First-principles data

DFT (r2SCAN) predicts that La₂Ni₁₅Cu₂ (R3̄m) has a N_5d(EF) of La in states/(eV·La atom) of 0.25, a N_4f(EF) of La in states/(eV·La atom) of 0.043, a N_3d(EF) of Ni in states/(eV·Ni atom) of 1.08 and a N_3d(EF) of Cu in states/(eV·Cu atom) of 0.18.